- MnCrO3 (Pna21): HSE06 Heyd–Scuseria–Ernzerhof (HSE06) energy gap Eg 1.60 eV
- Fe2O3 (No. 5): HSE06 Heyd–Scuseria–Ernzerhof (HSE06) energy gap Eg 2.79 eV; vs experimental value: Fe2O3 (α, R-3c): band gap = 2.2 eV (pure)
- MoVMg2O6 (No. 146): HSE06 Heyd–Scuseria–Ernzerhof (HSE06) energy gap Eg 1.22 eV
- RuAgCa3O6 (No. 167): HSE06 Heyd–Scuseria–Ernzerhof (HSE06) energy gap Eg 2.28 eV
- U2CeO6 (No. 164): HSE06 Heyd–Scuseria–Ernzerhof (HSE06) energy gap Eg 0.00 eV
- HfMnO3 (No. 161): HSE06 Heyd–Scuseria–Ernzerhof (HSE06) energy gap Eg 4.62 eV
- Ni2KF8 (No. 2): HSE06 Heyd–Scuseria–Ernzerhof (HSE06) energy gap Eg 1.93 eV
- CdC6I2 (P63mc): HSE06 Heyd–Scuseria–Ernzerhof (HSE06) energy gap Eg 0.00 eV
- OsTiBaKO6 (No. 129): HSE06 Heyd–Scuseria–Ernzerhof (HSE06) energy gap Eg 1.14 eV
- Th4Mn2As3N4 (No. 139): HSE06 Heyd–Scuseria–Ernzerhof (HSE06) energy gap Eg 0.00 eV
- Mo2FeO4 (No. 141): HSE06 Heyd–Scuseria–Ernzerhof (HSE06) energy gap Eg 2.39 eV
- FeCs3Cl2F4 (No. 123): HSE06 Heyd–Scuseria–Ernzerhof (HSE06) energy gap Eg 2.68 eV